DFT results

Within PET-OMat-S (machine-learned potential), VHf2Se2S4 (C2/m) (remark: doubtful: it includes the strain energy of another functional's geometry) is found to have an energy of mixing from VHf2Se6 and VHf2S6 in the P-31m structure of -0.527 meV/atom.